{"formula": "trigonal Ti2Ge2Nb2N3", "sg": "P-3m1, no. 164", "xc": "r²SCAN", "cell volume per atom [A^3/atom]": 12}
{"formula": "tetragonal magnesium tin nitride MgSnN2", "sg": "P-4m2, no. 115", "xc": "r²SCAN+rVV10", "cell volume per atom [A^3/atom]": 14}
{"formula": "zinc-blende BeS", "xc": "r²SCAN+rVV10", "cell volume per atom [A^3/atom]": 14}
{"formula": "MgBr2", "sg": "P-31m", "xc": "r²SCAN", "cell volume per atom [A^3/atom]": 26}